formula & system & method & remark & result \\
\hline
amorphous InGaZnO$_{4}$ quenched at 270 K/ps & O atom (bonded to 1 In, 1 Ga and 1 Zn at 1.80 to 2.10 Å), pristine, quenched model 2 & r²SCAN & such values missed their lab check; a learned potential made the glass; the sign means little, as η is near 1 & oxygen-17 quadrupolar coupling C_Q 4.47 MHz; electric field gradient asymmetry parameter 0.98 \\
amorphous InGaZnO_x (In/Ga/Zn molar ratio 4/1/1) & O atom (bonded to 3 In and 1 Ga at 1.94 to 2.55 Å), pristine, quenched model 4 & HSE06 on r2SCAN geometries & such values missed their lab check; a learned potential made the glass & oxygen-17 quadrupolar coupling C_Q 3.16 MHz \\
a-Ga-Zn-O (cation ratio Ga:Zn = 1:5) & O atom (bonded to 4 Zn at 1.89 to 1.98 Å), pristine, quenched model 2 & LAK on r2SCAN geometries & such values missed their lab check; a learned potential made the glass & oxygen-17 quadrupolar coupling C_Q -1.55 MHz \\
amorphous InGaZnO_x (In/Ga/Zn molar ratio 1/1/2) & O atom (bonded to 1 In, 2 Ga and 1 Zn at 1.86 to 2.39 Å), pristine, quenched model 1 & r²SCAN & such values missed their lab check; a learned potential made the glass & oxygen-17 quadrupolar coupling C_Q -2.70 MHz; electric field gradient asymmetry parameter 0.88 \\
amorphous In-Ga-Zn oxide (In:Ga:Zn = 2:2:1) & O atom (bonded to 2 In and 1 Ga at 1.83 to 2.12 Å), defect-free, quenched sample 3 & LAK on r2SCAN geometries & such values missed their lab check; a learned potential made the glass & oxygen-17 quadrupolar coupling C_Q 3.64 MHz \\
amorphous In-Ga oxide (In:Ga = 1:1) & O atom (bonded to 1 In and 3 Ga; 3.56 Å from the defect) at interstitial H (charge +1; as a hydroxyl; nearest metals Ga at 2.4 Å, In at 2.7 Å, Ga at 3.0 Å, Ga at 3.0 Å and In at 3.1 Å) & r²SCAN & such values missed their lab check; a learned potential made the glass & oxygen-17 quadrupolar coupling C_Q -2.95 MHz; electric field gradient asymmetry parameter 0.85 \\
amorphous In-Ga-Zn oxide (In:Ga:Zn = 1:3:2) & O atom (bonded to 1 In and 2 Ga; 2.09 Å from the defect) at an O vacancy (charge +2; the missing O was bonded to 2 In and 1 Zn; nearest metals In at 2.2 Å, In at 2.5 Å, Zn at 2.7 Å, Ga at 3.4 Å and Ga at 3.5 Å) & HSE06 on r2SCAN geometries & such values missed their lab check; a learned potential made the glass; includes a lasting rearrangement of the glass & oxygen-17 quadrupolar coupling C_Q 5.12 MHz \\
amorphous In-Ga oxide (In:Ga = 1:5) & O atom (bonded to 2 In and 2 Ga at 1.87 to 2.25 Å), defect-free, quenched sample 2 & r2SCAN with semicore states & such values missed their lab check; a learned potential made the glass & oxygen-17 quadrupolar coupling C_Q -3.38 MHz \\
amorphous InGaZnO_x (In/Ga/Zn molar ratio 2/1/3) & O atom (bonded to 1 In, 2 Ga and 1 Zn at 1.87 to 2.31 Å), pristine, quenched model 1 & r²SCAN & such values missed their lab check; a learned potential made the glass & oxygen-17 quadrupolar coupling C_Q 2.17 MHz; electric field gradient asymmetry parameter 0.84 \\
amorphous InGaZnO_x (In/Ga/Zn molar ratio 2/1/1) & O atom (bonded to 2 In and 1 Ga; 3.73 Å from the defect) at an O vacancy (charge 0; the missing O was bonded to 2 In and 1 Ga; nearest metals Ga at 1.6 Å, In at 1.9 Å, In at 2.6 Å, Zn at 2.7 Å and Zn at 2.9 Å) & r²SCAN & such values missed their lab check; a learned potential made the glass & oxygen-17 quadrupolar coupling C_Q 5.98 MHz; electric field gradient asymmetry parameter 0.49 \\
amorphous InGaZnO_x (In/Ga/Zn molar ratio 1/4/1) & O atom (bonded to 2 Ga and 1 Zn; 3.96 Å from the defect) at interstitial H (charge -1; as H on metal; nearest metals Ga at 1.6 Å, Ga at 2.5 Å, In at 2.7 Å, Ga at 2.9 Å and Ga at 3.4 Å) & LAK on r2SCAN geometries & such values missed their lab check; a learned potential made the glass; usually not the lowest form at this charge & oxygen-17 quadrupolar coupling C_Q 4.38 MHz \\
amorphous InGaZnO_x (In/Ga/Zn molar ratio 4/2/3) & O atom (bonded to 2 In, 1 Ga and 1 Zn at 1.92 to 2.29 Å), pristine, quenched model 5 & r2SCAN with semicore states & such values missed their lab check; a learned potential made the glass & oxygen-17 quadrupolar coupling C_Q 3.69 MHz \\
a-In-Zn-O (cation ratio In:Zn = 1:5) & O atom (bonded to 3 In and 1 Zn; 2.98 Å from the defect) at an O vacancy holding one H (charge +1; as H on metal; the missing O was bonded to 1 In and 3 Zn; nearest metals Zn at 1.9 Å, Zn at 2.0 Å, In at 2.4 Å, Zn at 2.8 Å and Zn at 3.1 Å) & HSE06 on r2SCAN geometries & such values missed their lab check; a learned potential made the glass & oxygen-17 quadrupolar coupling C_Q 3.21 MHz \\
amorphous In-Ga-Zn oxide (In:Ga:Zn = 3:1:2) & O atom (bonded to 3 In; to 3 In and 1 Zn without the defect; 2.11 Å from the defect) at an O vacancy holding one H (charge -1; as H on metal; the missing O was bonded to 2 In, 1 Ga and 1 Zn; nearest metals Zn at 1.9 Å, Ga at 2.0 Å, In at 2.1 Å, In at 2.4 Å and Ga at 3.4 Å) & HSE06 on r2SCAN geometries & such values missed their lab check; a learned potential made the glass; it may ionize in a larger cell; metals trap two of the electrons, and in HSE06 such forms are almost never as stable as charge +1 & oxygen-17 quadrupolar coupling C_Q 3.16 MHz \\
amorphous InGaZnO_x (In/Ga/Zn molar ratio 5/1/6) & O atom (bonded to 2 In, 1 Ga and 1 Zn; 3.97 Å from the defect) at an O vacancy holding two H (charge 0; as two H on metals; the missing O was bonded to 1 In and 3 Zn; nearest metals Zn at 1.9 Å, Zn at 1.9 Å, In at 2.1 Å, Zn at 2.2 Å and In at 3.6 Å) & LAK on r2SCAN geometries & such values missed their lab check; a learned potential made the glass & oxygen-17 quadrupolar coupling C_Q 3.29 MHz \\
amorphous In-Ga-Zn oxide (In:Ga:Zn = 2:1:2) & O atom (bonded to 3 In and 1 Zn; 2.54 Å from the defect) at an O vacancy holding two H (charge 0; as two H on metals; the missing O was bonded to 2 In and 2 Zn; nearest metals In at 2.2 Å, In at 2.2 Å, Zn at 2.6 Å, Zn at 3.1 Å and In at 3.7 Å) & HSE06 on r2SCAN geometries & such values missed their lab check; a learned potential made the glass & oxygen-17 quadrupolar coupling C_Q 1.73 MHz \\
amorphous In-Ga-Zn oxide (In:Ga:Zn = 5:1:3) & O atom (bonded to 2 In, 1 Ga and 1 Zn; 3.90 Å from the defect) at an O vacancy holding one H (charge -1; as H on metal; the missing O was bonded to 3 In and 1 Zn; nearest metals In at 1.7 Å, Zn at 2.1 Å, In at 2.5 Å, In at 2.6 Å and In at 3.4 Å) & r²SCAN & such values missed their lab check; a learned potential made the glass; it may ionize in a larger cell; metals trap two of the electrons, and in HSE06 such forms are almost never as stable as charge +1 & oxygen-17 quadrupolar coupling C_Q -3.09 MHz; electric field gradient asymmetry parameter 0.69 \\
amorphous InGaZnO_x (In/Ga/Zn molar ratio 3/1/1) & O atom (bonded to 4 In; 2.90 Å from the defect) at interstitial H (charge +1; as a hydroxyl; nearest metals In at 2.5 Å, Ga at 2.6 Å, In at 2.7 Å, In at 2.7 Å and In at 2.8 Å) & r²SCAN & such values missed their lab check; a learned potential made the glass & oxygen-17 quadrupolar coupling C_Q -3.09 MHz; electric field gradient asymmetry parameter 0.50 \\
amorphous InGaZnO_x (In/Ga/Zn molar ratio 10/1/1) & O atom (bonded to 3 In; 3.90 Å from the defect) at interstitial H (charge -1; as H on metal; nearest metals In at 1.9 Å, In at 1.9 Å, In at 2.4 Å, Zn at 2.7 Å and In at 3.0 Å) & r²SCAN & such values missed their lab check; a learned potential made the glass; usually not the lowest form at this charge; the sign means little, as η is near 1 & oxygen-17 quadrupolar coupling C_Q 2.62 MHz; electric field gradient asymmetry parameter 0.92 \\
amorphous InGaZnO_x (In/Ga/Zn molar ratio 1/1/4) & O atom (bonded to 1 In, 1 Ga and 2 Zn at 1.87 to 2.32 Å), pristine, quenched model 1 & r²SCAN & such values missed their lab check; a learned potential made the glass & oxygen-17 quadrupolar coupling C_Q 1.64 MHz; electric field gradient asymmetry parameter 0.59 \\
a-In-Ga-O (cation ratio In:Ga = 1:2) & O atom (bonded to 1 In and 2 Ga; 1.59 Å from the defect) at interstitial H (charge +1; as a hydroxyl; nearest metals Ga at 2.5 Å, Ga at 2.6 Å, In at 2.7 Å, Ga at 2.7 Å and In at 2.9 Å) & r²SCAN & such values missed their lab check; a learned potential made the glass; includes a lasting rearrangement of the glass & oxygen-17 quadrupolar coupling C_Q 4.21 MHz; electric field gradient asymmetry parameter 0.50 \\